DFT results

[rev-vdW-DF2//r2SCAN+rVV10] amorphous HfO2 with an areal OH density of 6.7 groups/nm², reaction O-H* + MoO2Cl2 → O-MoO2Cl* + HCl (first ligand exchange), 1.19 nm² surface cell (remark: r2SCAN+rVV10 missed its lab check on barriers; one patch of a glass that a learned potential made; other bonds change too; the saddle may be that of another motion): reverse activation energy from the adsorbed products = 0.31 eV, overall energy barrier including desorption (largest rise from any state to a later one) = 1.08 eV
[DFT (r2SCAN)] an O vacancy near the interface of amorphous Al2O3 on amorphous InGaZnO4, 6.4 Å into the amorphous InGaZnO4 from interface 1, total charge 0, reaction: the O vacancy + H2 → 2 H on its cations (remark: one path at one site in one model; an end point may not be fully relaxed; more than one step, with one saddle converged; the path dips below its end; not checked against measurements): reverse energy barrier = 0.89 eV
[rev-vdW-DF2//r2SCAN+rVV10] otherwise hydrogen-terminated Si(001) 2x1 surface, reaction SiH3* → SiH* + H2(g) (elimination from an adsorbed fragment; the group's H leaves with one of its own H atoms) at the two atoms of one dimer (Ge-SiH3 and Ge-H), 2.36 nm² surface cell (remark: not checked against measurements; other bonds change too): reverse activation energy from the adsorbed products = 0.35 eV
[r2SCAN+rVV10] Cl-terminated Ge(111), reaction SiH3(g) + Cl* → SiH3Cl(g) (abstraction by a radical) at a surface Ge atom, 1.25 nm² surface cell (remark: this method missed its lab check on barriers; its electronic state is in doubt): reverse activation energy from the adsorbed products = 1.31 eV, overall energy barrier including desorption (largest rise from any state to a later one) = 0.31 eV
[hybrid DFT (HSE06)] near-interface regular oxygen atom, a-Al2O3 on a-InGa3Zn2O8, 5.2 Å into the amorphous Al2O3 from interface 1, total charge +1, reaction: O-H → H on another O, sought towards the channel's middle (remark: one path at one site in one model; not checked against measurements): reverse energy barrier = 1.07 eV
[DFT (r2SCAN)] O dangling bond (backed by one Si) near the interface of SiO2 on the polar faces of 4H-SiC, 3.3 Å into the amorphous SiO2 from interface 1, the Si face, (0001), of 4H-SiC against SiO2, total charge 0, reaction: O-H → bare O + H on a nearby anion (remark: one path at one site in one model; the products have a lower arrangement; not checked against measurements): reverse energy barrier = 0.05 eV, ΔE = E_final − E_initial = 2.56 eV
[RPBE//r2SCAN+rVV10] Si(111) with a full layer of Cl, one on each top Si atom, etch step (*Si)3SiCl + Cl(g) → (*Si)2SiCl2 + *Si• (Cl• breaking the Si-Si back bond), 1.15 nm² surface cell (remark: r2SCAN+rVV10 missed its lab check on barriers; its electronic state is in doubt; semilocal DFT tends to lower or remove radicals' barriers; the etchant has already bound at the start; the saddle covers only part of the step; the saddle may be that of another motion): reverse activation barrier, Ea,rev = -0.05 eV
[HSE06-D3(BJ)//r2SCAN+rVV10] clean Si(001)-2x1 with its in-plane lattice constant changed by +1.5%, reaction Sb (second layer) + Si (top layer) → Sb (top layer) + Si (second layer) (direct exchange between the top two layers; the two bonded atoms swap places directly, with no adatom or vacancy to help), 2.44 nm² surface cell (remark: not checked against measurements; a bare dimer is flat rather than buckled in some state; a structure isn't fully relaxed; its electronic state is in doubt; on this stretched face a flat dimer may be lower): ΔE‡_rev (referenced to an intermediate) = 2.19 eV
[HSE06-D3(BJ)//r2SCAN+rVV10] α-cristobalite SiO2(101) slab terminated by 4.9 single Si–OH groups per nm² of surface, etch step (*O)TiF3 + HF(g) + H2O(g) → *OH + H2O(g) + TiF4(g) (HF breaking the last Ti-O back bond, with H2O as the proton's relay; once the site has reacted with 2 HF; Ti in place of the reacting Si atom; the site also has a dative bond to *OH), 1.63 nm² surface cell (remark: r2SCAN+rVV10 missed its lab check on barriers; a higher saddle may lie on the way; the saddle covers only a later part of the step; the saddle covers only part of the step): reverse activation energy relative to the adsorbed products = 0.80 eV
[DFT (r2SCAN)] an O vacancy near the interface of HfO2/SiO2 on Si0.75Ge0.25(001) strained to Si, 0.7 Å into the amorphous SiO2 from interface 1, the upper (001) face of Si0.75Ge0.25 against SiO2, total charge +1, reaction: among the atoms of Si-H-Si, a step that breaks Si-H and forms Si-Si and O-H (remark: one path at one site in one model; a more direct path may be much lower; the products have a lower arrangement; not checked against measurements): reverse energy barrier = 1.30 eV
[hybrid DFT (HSE06)] N_2O≡Si dangling bond near the Si(001)/Si4O5N2 interface, 1.9 Å into the amorphous Si4O5N2 from interface 1, total charge 0, reaction: Si-H + NH3 → Si-NH2 + H2 (remark: one path at one site in one model; a route with other bond changes is lower; an end point may not be fully relaxed; more than one step, with one saddle converged; not checked against measurements): reverse energy barrier = 2.51 eV
[HSE06-D3(BJ)//r2SCAN+rVV10] β-Si3N4(0001) bearing 6.0 NH2 groups and 6.0 NH groups per nm², reaction N-H* + SiMe3(NEt2) → N-SiMe3* + HNEt2 (first ligand exchange), 1.50 nm² surface cell (remark: r2SCAN+rVV10 missed its lab check on barriers; a higher saddle may lie on the way; the by-product is still bonded): reverse activation energy from the adsorbed products = 0.14 eV
[hybrid DFT (HSE06)] a regular O atom near the interface of amorphous HfO2 on amorphous In2O3, 2.6 Å into the amorphous In2O3 from interface 2, total charge +1, reaction: O-H → H on another O, sought towards the channel's middle (remark: one path at one site in one model; an end point may not be fully relaxed; may include a change elsewhere in the stack; the end differs between HSE06 and r2SCAN; not checked against measurements): reverse energy barrier = 0.70 eV, ΔE = E_final − E_initial = -0.61 eV
[HSE06-D3(BJ)//r2SCAN+rVV10] clean InP(110), reaction CBr4(g) → CBr3* + Br* (dissociative adsorption; CBr3 goes to the P atom and Br to the In atom) at two top atoms that surface each other across a trough (bare In and bare P), 1.47 nm² cell (remark: r2SCAN+rVV10 missed its lab check on barriers; other bonds change too): barrier for the reverse reaction = 1.96 eV
[RPBE] normal In-O bond near the amorphous SiO2/amorphous InGaZnO4 interface (model 2), 0.2 Å into the amorphous SiO2 from interface 2, total charge 0, reaction: In-O + H2O → In-OH + H-O (remark: one path at one site in one model; the bonds that change differ from those named; not checked against measurements): reverse energy barrier = 0.37 eV
[r2SCAN+rVV10] •Si≡O3 defect near the SiO2/Si(110) interface, 4.3 Å into the amorphous SiO2 from interface 2, total charge 0, reaction: Si• + H2 → Si-H + H (remark: one path at one site in one model; the products have a lower arrangement; the same calculation in HSE06 missed its lab check): reverse energy barrier = 0.05 eV
[hybrid DFT (HSE06)] O vacancy near the interface of Al2O3 on cation-terminated In0.5Ga0.5As(001), 5.8 Å into the amorphous Al2O3 from interface 1, the upper cation-terminated (001) face of In0.5Ga0.5As against Al2O3, total charge +1, reaction: H in the O vacancy → the vacancy + H on a nearby anion (remark: one path at one site in one model; the products have a lower arrangement; not checked against measurements): reverse energy barrier = 0.16 eV, ΔE = E_final − E_initial = 2.24 eV
[HISS] near-interface regular oxygen atom, a-Al2O3 on a-InGaZn4O7, 2.1 Å into the amorphous Al2O3 from interface 2, total charge +1, reaction: O-H → H on another O, sought towards the channel's middle (remark: one path at one site in one model; the products have a lower arrangement; not checked against measurements): reverse energy barrier = 0.82 eV, ΔE = E_final − E_initial = -0.59 eV
[rev-vdW-DF2//r2SCAN+rVV10] amorphous InGaZnO4 with an areal OH density of 6.9 groups/nm², reaction O-H* + O-Sn(NMe2)3* → (O)2Sn(NMe2)2* + HNMe2 (later ligand exchange; following O-H* + Sn(NMe2)4 → O-Sn(NMe2)3* + HNMe2; the grafted Sn is bonded to two O of the surface), 1.16 nm² surface cell (remark: r2SCAN+rVV10 missed its lab check on barriers; one patch of a glass that a learned potential made; other bonds change too): reverse activation energy from the adsorbed products = 0.07 eV, overall energy barrier including desorption (largest rise from any state to a later one) = 2.15 eV
[rev-vdW-DF2//r2SCAN+rVV10] hydroxylated α-Al2O3(0001), with 15.3 bridging OH per nm², reaction O-H* + W(NtBu)2(NMe2)2 → O-W(NtBu)2(NMe2)* + HNMe2 (first ligand exchange), 1.37 nm² cell (remark: r2SCAN+rVV10 missed its lab check on barriers; a lower path may exist; other bonds change too): reverse activation energy from the adsorbed products = 0.46 eV
[DFT (r2SCAN)] an O vacancy near the interface of SiO2 on Si0.75Ge0.25(001) strained to Si, 2.0 Å into the amorphous SiO2 from interface 1, total charge 0, reaction: Si-Si + H2 → Si-H + H-Si (remark: one path at one site in one model; may include a change elsewhere in the stack; not checked against measurements): reverse energy barrier = 2.36 eV
[r2SCAN+rVV10] non-defect Si-O bond near the interface of a-SiO2 covered by a-HfO2, 1.3 Å into the amorphous SiO2 from interface 1, total charge 0, reaction: Si-O + HF → Si-F + H-O (remark: one path at one site in one model; an end point may not be fully relaxed; more than one step, with one saddle converged; not checked against measurements): reverse energy barrier = 0.12 eV
[HISS] an O vacancy near the interface of amorphous HfO2 on amorphous InGaZnO4, 1.9 Å into the amorphous HfO2 from interface 1, total charge +2, reaction: H in the O vacancy + H on a nearby anion → the vacancy + H2 (remark: one path at one site in one model; not checked against measurements): reverse energy barrier = 0.52 eV
[DFT (r2SCAN)] near-interface oxygen vacancy in a-Al2O3/a-In3GaZn2O8, 0.4 Å into the amorphous Al2O3 from interface 2, total charge +1, reaction: H in the O vacancy → the vacancy + H on a nearby anion (remark: one path at one site in one model; the products have a lower arrangement; not checked against measurements): reverse energy barrier = 0.49 eV, ΔE = E_final − E_initial = 1.20 eV
[hybrid DFT (HSE06)] an N dangling bond (backed by two Si) near the interface of Si3N4 on Si(001), 1.6 Å into the amorphous Si3N4 from interface 1, total charge +1, reaction: N-H + H in a bond of the channel → bare N + H2 (remark: one path at one site in one model; the atom ends bonded to another, not bare; not checked against measurements): reverse energy barrier = 1.27 eV, ΔE = E_final − E_initial = 1.34 eV
[HSE06-D3(BJ)//r2SCAN+rVV10] hydrogen-passivated silicon (001) 2×1 surface with one buried P atom just under the reaction site, reaction GeH4(g) + H* → GeH3* + H2(g) (exchange with a surface group; the molecule's Ge atom gives one of its own H atoms to the leaving group, and takes the surface's) at a surface Si atom, 2.36 nm² surface cell (remark: not checked against measurements; its electronic state is in doubt; other bonds change too; the product isn't quite the equation's; the saddle covers only part of the step): reverse activation energy from the adsorbed products = 0.96 eV
[DFT (r2SCAN)] Si dangling bond (three Si back bonds) near the interface of HfO2/SiO2/Si(001), 0.6 Å into the Si from interface 4, the lower (001) face of Si against SiO2, total charge 0, reaction: Si-H + H2O → Si-OH + H2 (remark: one path at one site in one model; an end point may not be fully relaxed; the products have a lower arrangement; not checked against measurements): reverse energy barrier = 1.71 eV
[DFT (r2SCAN)] threefold-coordinated Ge atom bonded to two Ge and one O, close to the GeO2/Ge(001) interface, 0.9 Å into the Ge from interface 1, total charge +1, reaction: Ge-H + H on an anion → bare Ge + H2 (remark: one path at one site in one model; not checked against measurements): reverse energy barrier = 0.12 eV
[r2SCAN+rVV10] •N=Si2 center near the Si3N4 interface with polar Al0.25Ga0.75N surfaces, 3.3 Å into the amorphous Si3N4 from interface 2, the N face, (000-1), of Al0.25Ga0.75N against Si3N4, total charge 0, reaction: N• + H2 → N-H + H (remark: one path at one site in one model; the released atom ends up bonded, not free; more than one step, with one saddle converged; not checked against measurements): reverse energy barrier = 1.69 eV
[HISS] N_2O≡Si dangling bond near the Si(001)/Si2N2O interface, 3.5 Å into the amorphous Si2N2O from interface 1, total charge 0, reaction: Si• + HCl → Si-Cl + H (remark: one path at one site in one model; an end point may not be fully relaxed; more than one step, with one saddle converged; the products have a lower arrangement; not checked against measurements): reverse energy barrier = 0.19 eV
[HISS] SiO2 on Si0.5Ge0.5(001) strained to the silicon lattice, Si dangling bond (backed by two Si and one Ge, a centre of the Pb family) near the interface, 0.9 Å into the Si0.5Ge0.5 from interface 1, total charge +1, reaction: Si-H + H on an anion → bare Si + H2 (remark: one path at one site in one model; the same calculation in HSE06 missed its lab check): reverse energy barrier = 0.17 eV
[rev-vdW-DF2//r2SCAN+rVV10] clean Al-adatom AlN(0001)-(2×2) surface, reaction GeH4(g) → GeH3* + H* (dissociative adsorption; GeH3 goes to the Al rest atom and H to the Al adatom) at an adatom and the nearest rest atom (bare Al and bare Al), 1.00 nm² surface cell (remark: r2SCAN+rVV10 missed its lab check on barriers; one fragment hasn't reached its own site; other bonds change too; the product isn't quite the equation's): barrier for the reverse reaction = 1.32 eV